| crystal | system | method | remark | result |
|---|---|---|---|---|
| a-Ta2O5 | reaction Ta-O + HBr → Ta-Br + H-O of one molecule with one Ta-O bond, at one 2.01 Å bond picked for a low transition state, with the attacked Ta bonded to 5 O, and the leaving O to 3 Ta at angles of 100° and 141° to the bond | rev-vdW-DF2 on r²SCAN+rVV10 geometries | barely checked against measurements; a learned potential made the glass; probably about 0.2 eV too low, to judge by coupled cluster on molecules; the search is unsure in glasses with a metal; the attacked bond doesn't fully break | transition-state energy (relative to the free gas and the empty glass) 0.72 eV; activation barrier (from the molecule's lowest state beside the bond) 0.32 eV |
| ZrO2(-111) (monoclinic, fluorinated surface, 18.0 F/nm²) | reaction Zr* + 4 F* + NMe3(g) → Zr vacancy + ZrF4(NMe3)(g) at a top Zr atom (originally bonded to 6 F; already out on the surface, 6.4 Å from its lattice site), in a rebuilt form of the surface, 1.33 nm² cell | ωB97M-V//r²SCAN+rVV10 | not checked against measurements; the surface has many rebuilt forms, and lower ones may exist; the surface is metastable, as it has a lower form | overall reaction energy per atom removed 1.31 eV |